Simulation summary

SrPd3Au2 in P6/mmm, neutral Pd interstitial, 36-atom cell by r²SCAN+SOC -> electronic density of states near the Fermi level (within about 0.4 eV) 0.558 states/eV per atom
monoclinic Hg$_2$MgCdS$_3$Se in Pm by r²SCAN -> m$_h$* (harmonic average over directions) 0.247 mₑ, mixing energy relative to CdHg$_3$S$_3$Se and CdMg$_3$S$_3$Se in the Amm2 structure 7.240 meV per atom
cubic CrMoNbTa in F$\bar{4}$3m, W substitutional on Mo, on 1 of 8 sublattice sites by MS-PBEl (remark: doubtful: it includes the strain energy of another functional's geometry) -> energy of substitution 0.18 eV
wolframite-type MgWO4 in P2/c, Co substituting for W, 25% Co by r²SCAN+rVV10 -> total spin magnetic moment of the cell 3 μ_B, largest on-site spin moment 1.405 μ_B
rhombohedral ordered Hg$_{0.5}$Zn$_{0.5}$O in R$\bar{3}$m, (10$\bar{1}$0) surface plane, slab thickness = 5.5 Å by HSE03 -> computed smallest direct gap 0.908 eV
BaScSi in P4/nmm, (100) surface, 4.8 Å film by HSEsol (remark: doubtful: it includes the strain energy of another functional's geometry) -> E$_{surf}$ 0.81 J/m^2
Ta5Fe in P4/mmm by HSE -> net spin moment 0.10 Bohr magnetons per atom
Heusler GaMnCo$_2$ in Fm$\bar{3}$m by r²SCAN -> electronic density of states near the Fermi level (within about 0.4 eV) 0.797 states/eV per atom, spin polarization near the Fermi level 7.29 %, largest on-site spin moment 3.035 μ_B; vs experiment: ordered moment = 3 μB (L21, for Mn)
tetragonal PdTi$_2$Si$_2$ in P4/mbm, (100) surface plane, slab thickness = 6.2 Å by r²SCAN+SOC -> electronic density of states near the Fermi level (within about 0.2 eV) 0.657 states/eV per atom
tetragonal ordered Hg$_{0.6}$Zn$_{0.4}$Te in I$\bar{4}$m2 by MACE-MPA-0 (machine-learned potential) -> G$_{Hill}$ 15.82 GPa, VRH Young's modulus 41.64 GPa, stiffness matrix element C11 64.17 GPa, stiffness matrix element C12 16.57 GPa, stiffness matrix element C13 31.56 GPa, stiffness matrix element C33 51.81 GPa
monoclinic ordered Cd$_{0.2}$Zn$_{0.8}$Te in Cm, neutral native Te interstitial, relative to the pure elements, supercell of 30 atoms by LDA (remark: doubtful: it includes the strain energy of another functional's geometry) -> ΔE$_f$ 1.96 eV
Sr2Pt4Zn3In in P-4m2, neutral Sr vacancy, 30-atom cell, from the pure elements by OFR2 (remark: doubtful: it includes the strain energy of another functional's geometry) -> ΔE$_f$ 3.83 eV
RuIr3 in P63/mmc, Cr substituting for Ru, 1 in 6 by r²SCAN -> electronic density of states near the Fermi level (within about 0.4 eV) 1.033 states/eV per atom
trigonal In$_2$Hf$_4$BN in P$\bar{3}$m1, (10$\bar{1}$0) surface plane, slab thickness = 14.4 Å by optB88-vdW (remark: doubtful: it includes the strain energy of another functional's geometry) -> E$_{surf}$ 2.32 J/m^2
orthorhombic Cl4 Cu2 K1 Li1 in I222, no. 23 by rev-vdW-DF2 -> m$_h$* (harmonic average over directions) 1.405 mₑ
monoclinic GaIn$_4$P$_2$As$_3$ in C2, (100) surface plane, slab thickness = 18.7 Å by HSE -> computed bandgap energy 1.45 eV
In4P2AsSb in P3m1, (11-20) surface, 4.3 Å film by vdW-DF2 (remark: doubtful: it includes the strain energy of another functional's geometry) -> E$_{surf}$ 0.34 J/m^2
monoclinic Al$_2$Ga$_3$InSb$_6$ in C2 by LDA -> computed gap between the highest occupied and lowest unoccupied levels 0.194 eV
La2Y3 in R-3m by HSE12 -> electronic density of states near the Fermi level (within about 0.2 eV) 0.905 states/eV per atom
Mg2ZnSSe2 in Cmc21 by optB88-vdW+U -> computed width of the largest electronic gap close to E$_F$ 2.494 eV, computed gap between the highest occupied and lowest unoccupied levels 2.494 eV
rhombohedral HgCa$_2$I$_4$ in R$\bar{3}$m, neutral Ca-on-I antisite (site 1 of 2), calculated in a cell of 28 atoms by HSE -> computed gap between the highest occupied and lowest unoccupied levels 0.000 eV, largest on-site spin moment 0.090 μ_B
monoclinic BiSbS$_3$ in C2/m, freestanding sheet, 2 monolayers by HSE06+D3 -> computed smallest direct gap 1.817 eV
tetragonal RhCa$_2$ in I4/mcm, (101) surface plane, slab thickness = 11.5 Å by TM -> electron work function 3.00 eV
AlB2-type hafnium diboride in P6/mmm, (11$\bar{2}$0) surface plane, slab thickness = 6.3 Å by r²SCAN -> average nearest-neighbor distance ⟨d$_{NN}$⟩ 1.994 angstrom, separation of the film's two opposite outermost atomic planes 4.836 angstrom, minimum nearest-neighbour distance 1.746 angstrom
orthorhombic AgYBaSe$_3$ in Cmcm, (110) surface plane, slab thickness = 4.0 Å by HSE12s -> computed bandgap energy 1.93 eV
hexagonal ScLuY$_2$O$_6$ in P$\bar{6}$m2, N substitutional on O (next to 3 Lu), on 1 of 18 sublattice sites by r²SCAN+rVV10 (remark: doubtful: it includes the strain energy of another functional's geometry) -> energy of substitution 5.36 eV
PdNiF2 in R-3m, (11-20) surface, 4.3 Å film by BLYP -> electron work function 3.91 eV
2H-VS2 in P63/mmc, sheet, 1 layer by rev-vdW-DF2 -> net spin moment 0.29 Bohr magnetons per atom
tetragonal GaNi$_7$P$_2$ in I4/mmm, neutral P vacancy, relative to the pure elements, supercell of 50 atoms by r²SCAN -> ΔE$_f$ 3.37 eV
beta-cristobalite SiO2 in I-42d, Te substituting for Si, 1 in 8 by HLE16 -> computed width of the largest electronic gap close to E$_F$ 4.497 eV, computed gap between the highest occupied and lowest unoccupied levels 4.497 eV; vs experiment: undoped SiO2 (phase not stated): band gap = 9.0 eV (indirect)
Gd2Ge2O7 in C2/m, (110) surface, 5.5 Å film by rigid-ion Morse (force field) -> E$_{surf}$ 0.92 J/m^2
tetragonal AlWGe in I4mm by r²SCAN+SOC -> electronic density of states near the Fermi level (within about 0.4 eV) 0.410 states/eV per atom, mixing energy relative to WGe$_2$ and WAl$_2$ in the I4/mmm structure -98.31 meV per atom